[r2SCAN+rVV10] amorphous Al₂O₃ with 7.2 OH/nm², reaction O-H* + SiHCl3 → O-SiCl3* + H2, cell footprint 1.11 nm² (remark: one patch of a glass that a learned potential made; other bonds change too; the slab has a lower form): H-H separation at the saddle point (bond formed in the reaction) = 0.92 Å, Si–O separation at the saddle point for the bond that forms = 1.65 Å, dTS(O–H) of the bond cleaved in the reaction = 1.32 Å, dTS(Si–H) of the bond cleaved in the reaction = 1.73 Å, lower bound on the saddle-point imaginary frequency = 515 1/cm
[rev-vdW-DF2] solid C10H32Si6 (SMILES C[SiH]1[Si](C)(C)[Si](C)(C)[SiH](C)[Si](C)(C)[Si]1(C)C), molecular solid crystallizing in P21/c, primitive cell containing 2 formula units (remark: this method missed its lab check on differences between like compounds; melting and decomposition are ignored; this functional's sublimation energies depend on the pseudopotentials): log10 vapour pressure (Pa) at 25 °C = -1.5, log10 vapour pressure (Pa) at 50 °C = -0.1, log10 vapour pressure (Pa) at 100 °C = 2.2, log10 vapour pressure (Pa) at 150 °C = 3.9, T_sub at a vapor pressure of 1 Torr = 371 K
[r2SCAN+rVV10//rev-vdW-DF2] Mo(C₂H₅)Cl₃(a) → MoCl₃(a) + C₂H₅(a) on the molybdenum (110) surface (remark: this method puts whole depositions too far uphill; a bond is so stretched that an adsorbate may be little more than its pieces): reaction energy relative to isolated adsorbed species, without coadsorbate interactions = 0.16 eV
[HSE06] H interstitial in amorphous InGaZnO₄, realization no. 4 of the 168-atom cell (remark: a learned potential made the glass; the activation energy is too high, to judge by measurements; the highest saddle's energy is only estimated): effective long-range hopping barrier with the deepest site as energy zero, charge +1 = 1.51 eV
[scalar-relativistic LDA] two-atom system of uncharged Zn and Ir in free space, different orbitals for different spins, lowest state found (remark: unlike r2SCAN's): net number of unpaired electrons at 2 Å = 1
[scalar-relativistic PBE0] an isolated pair of neutral Rb and Pb atoms, lowest electronic state found, classical scattering by the repulsive part of the potential, by centre-of-mass energy (remark: not checked against measurements): momentum-transfer cross section at 100 eV = 5.74 Å², momentum-transfer cross section at 300 eV = 3.58 Å², momentum-transfer cross section at 1000 eV = 2.02 Å², momentum-transfer cross section at 3000 eV = 1.10 Å²
[r²SCAN] nickel monosilicide (Pnma), MnP structure with b < a < c, under uniaxial tensile stress in the [001] direction: smallest Christoffel matrix eigenvalue ρv² over all directions at 12.5% tensile strain = 17.3 GPa
[B2GP-PLYP-D3(BJ)//ωB97X-D3(BJ)] gas-phase dissociation SiCl2(NMe2)2 → SiCl(NMe2)2 + Cl (remark: not checked against measurements): bond dissociation energy at 0 K = 4.87 eV
[rev-vdW-DF2//r2SCAN+rVV10] clean TiN(100) surface, MoCl5 adsorbed on a full inhibitor layer of pyridine (bound by pyridine → C5H4N* + ½ H2; 4.5 per nm²), cell footprint 1.78 nm² (remark: not checked against measurements; its electronic state is in doubt; the adsorbed precursor is ionized, so this holds only at about one per cell): adsorption energy for molecular (undissociated) adsorption, negative if favourable = -1.96 eV
[B2GP-PLYP-D3(BJ)//ωB97X-D3(BJ)] gas-phase ion-pair formation e⁻ + SnH3(NHtBu) → SnH2(NHtBu)⁺ + H⁻ + e⁻ (remark: not checked against measurements): thermochemical reaction threshold ΔE(0 K) = 8.92 eV
[LAK on r2SCAN geometries] amorphous gallium zinc oxide with an atomic Ga:Zn ratio of 2:1, Ga atom (bonded to 5 O; 3.85 Å from the defect) at an O vacancy holding one H (charge -1; as H on metal; the missing O was bonded to 2 Ga and 2 Zn; nearest metals Ga at 1.1 Å, Ga at 1.7 Å, Zn at 2.5 Å, Ga at 3.2 Å and Zn at 3.4 Å) (remark: such values missed their lab check; a learned potential made the glass; metals trap two of the electrons, and in HSE06 such forms are almost never as stable as charge +1; includes a lasting rearrangement of the glass; the sign means little, as η is near 1): ⁷¹Ga quadrupolar coupling constant C_Q = 6.1 MHz
[RPBE//r2SCAN+rVV10] amorphous AlF3, reaction Al* + 3 F* + Zn(C2H5)2(g) → Al vacancy + AlF2(C2H5)(g) + ZnF(C2H5)(g) at a top Al atom (originally bonded to 5 F), 1.39 nm² cell (remark: r2SCAN+rVV10 missed its lab check on which materials etch; one site of one small amorphous model): ΔE_overall per atom removed = 2.89 eV
[r²SCAN] a-InGaZnO (In:Ga:Zn = 2:1:1), 12 O atoms (those within 4 Å of the defect) at an O vacancy holding one H (charge +1; as H on metal; the missing O was bonded to 1 In, 1 Ga and 1 Zn; nearest metals Ga at 1.7 Å, Zn at 2.1 Å, In at 2.1 Å, In at 3.6 Å and In at 3.8 Å) (remark: not checked against measurements; a learned potential made the glass; without the cell's charged background, about 0.2 eV higher per unit of positive charge): initial-state contribution to the mean oxygen 1s binding-energy shift from the same atoms in the absence of the defect = 0.20 eV
[rev-vdW-DF2] surface decomposition of CH₂OH* to HCHO* + H* on the Si termination of NbSi₂(10-12) (remark: this method missed its lab check): activation energy from the adsorbed reactant = 0.77 eV
[transition-state theory on optB88-vdW//r2SCAN+rVV10] clean Cu(111) surface, reaction Ru(EtCp)2 → Ru(EtCp)* + EtCp* (Ru(EtCp)2 = bis(ethylcyclopentadienyl)ruthenium) at a full inhibitor layer of pyrrole (bound by pyrrole → C4H4N* + ½ H2; 4.0 per nm²), in-plane cell area 1.48 nm², pressure of the gas 10 Pa (remark: not checked against measurements; from a constrained structure, not a true saddle; the final products' energy is unknown; the inhibitors move aside, over an unknown barrier; with estimated vibrations): log10 of the net rate per site in s⁻¹ at 150 °C, ignoring competing reactions = -29.4, log10 of the net rate per site in s⁻¹ at 250 °C, ignoring competing reactions = -23.8, log10 of the net rate per site in s⁻¹ at 350 °C, ignoring competing reactions = -20.0
[r2SCAN+rVV10] XeF₂ on partially silylated alpha-cristobalite SiO₂(101) with 2.4 OSiMe3 and 2.4 OH per nm², coverage 0.61 per nm², reacted: split into Xe (unbound), F (on Si) and CH3F (with CH3 from the surface, unbound), 2 Xe-F bonds opened (remark: not checked against measurements; one of several forms of this termination; other products may be lower): reactive adsorption energy from the gas (negative if exothermic) = -5.41 eV
[r2SCAN-D4//ωB97X-D3(BJ)] gas-phase dissociation HfEt(NMe2)3 → Hf(NMe2)3 + C2H5 (remark: not checked against measurements): bond dissociation energy at 0 K = 2.94 eV
[PBE0-D3(BJ) on r2SCAN+rVV10 geometries] amorphous LaAlO3, reaction La-O + NH3 → La-NH2 + H-O of one molecule with one La-O bond, at one 2.45 Å bond picked as typical, with the attacked La bonded to 6 O, and the leaving O to 1 Al and 3 La at angles of 99°, 112° and 121° to the bond (remark: a learned potential made the glass; the attacked bond doesn't fully break): calculated Eg(Γ) of the product cell = 5.87 eV
[ωB97M-V/SMD//B3LYP-D4] the first intermediate in the aqueous cleavage of the In-O bond of In(OH)2(H2O)-OGa(OH)2(H2O) (a cluster model of an oxide of In, Ga, Zn or Sn, such as IGZO or ITO) by HF2⁻, 3 further explicit waters, etchant at 1 mol/L, a path on which the metal first binds the new group; at this point: with the bond whole and a new group other than water on the metal: Wiberg bond order (WBO) of the indium–oxygen bond to the leaving group = 0.33, intrinsic atomic orbital (IAO) charge on the In center = 1.59 e, IAO charge on the leaving O = -0.88 e, In–F Wiberg index for the newly created bond = 0.43
[ωB97M-V//r2SCAN+rVV10] β-Si3N4(0001) with 6.0 OH and 6.0 NH per nm², reaction N-H* + Ru(EtCp)(NC4H4) → N-Ru(EtCp)* + pyrrole (Ru(EtCp)(NC4H4) = (ethylcyclopentadienyl)(pyrrolyl)ruthenium), 1.50 nm² cell (remark: not checked against measurements; other bonds change too; the slab has a lower form): reaction energy with the products still adsorbed, referenced to the separated reactants = 0.30 eV, reaction energy from the separated reactants to the separated products = 1.09 eV, ΔE_des (gaseous product) = 0.79 eV
[transition-state theory on ωB97M-V//PBE0-D3(BJ)] gas-phase reaction CoCp2 + H2O → CoCp(OH) + CpH (remark: not checked against measurements; unsure, as CCSD(T) disagrees; a ground state's spin is unsure; the products need a change of spin; the barrier from the reactants' complex may be much higher): log10 k_eff (s⁻¹) per molecule at 100 Pa co-reactant pressure and 200 °C = -10.3, log10 k_eff (s⁻¹) per molecule at 100 Pa co-reactant pressure and 300 °C = -8.0, log10 k_eff (s⁻¹) per molecule at 100 Pa co-reactant pressure and 400 °C = -6.3
[r2SCAN+rVV10] amorphous HfO₂ with 6.7 OH/nm², tetrakis(dimethylamido)hafnium adsorbed on a full inhibitor layer of chlorotrimethylsilane (bound by SiMe3Cl + H* → SiC3H9* + HCl; 2.5 per nm²), cell footprint 1.19 nm² (remark: not checked against measurements; one patch of a glass that a learned potential made): adsorption energy for molecular (undissociated) adsorption, negative if favourable = -0.91 eV
[r2SCAN-D4/SMD//B3LYP-D4 with no outer waters] anation of [ZnCl(H₂O)₅]⁺ by Cl⁻ to form [ZnCl₂(H₂O)₂] + 3 H₂O in aqueous medium (remark: the same calculation in ωB97M-V/SMD missed its lab check; the method's mean absolute error on like measurements is 8.8 log units): log10 of the association constant at 25 °C = 10.0
[PBE0-D3(BJ)/SMD//B3LYP-D4] reaction of CH₃C(O)OOH with SiHF₂(GeH₃) in water to give CH₃COOH and SiF₂(OH)(GeH₃), purely implicit solvation in pure water, undissociated molecules at 1 M (remark: checked against only a few measurements): free-energy change ΔG from reactants to products at 25 °C = -446.5 kJ/mol